| Formula | Space group | Case | Method | Remark | Atomic volume [Å3/atom] |
|---|---|---|---|---|---|
| ZrSiGe2O8 | #71 | external pressure of 5 GPa | SCAN0 | - | 9.5 |
| Ga3AlP2Sb2 | Cmm2 | +4.5% uniaxial strain along [001] | SevenNet-0 (machine-learned potential) | - | 25.1 |
| LiNbO3-type ZnSnO3 | R3c | +2.25% uniaxial strain along [0001] | PBEsol+D3(BJ) | - | 11.3 |
| Cs3NaMoWO8 | P3m1 | - | vdW-DF3-opt1 | - | 19.7 |
| HfV2C2 | #166 | - | DFT-r2SCAN | - | 11.6 |
| PtPd2 | #63 | - | HSE03 | doubtful: it relaxed to a cell whose proportions differ from the given one's by over 8% | 15.0 |
| SnPtS3Se | Pm | - | PET-OMat-S+D3(BJ) (machine-learned potential) | - | 20.6 |
| La3YS6 | #156 | (11-20) biaxial strain, ε = -0.5% | DFT-r2SCAN | - | 26.0 |
| Ti8CuAgZn2 | #139 | - | HSE03 | - | 16.2 |
| LaNb2Ru3 | #123 | - | DFT-r2SCAN | - | 18.0 |
| MgZnSe2 | R3m | - | DFT-r2SCAN | - | 24.4 |
| LiAuH2 | #166 | +1.5% [0001] uniaxial strain | PET-MAD-S 1.6 (machine-learned potential) | - | 10.7 |
| Hf2SnS4Se2 | #164 | - | r2SCAN+D3(BJ)-ATM | - | 23.9 |
| SrPdAs | #194 | - | DFT (LDA) | - | 22.4 |
| CaMgAg2 | #12 | - | DFT-HSE06 | - | 23.6 |
| CsBiS2 | #166 | - | vdW-DF2 | - | 33.7 |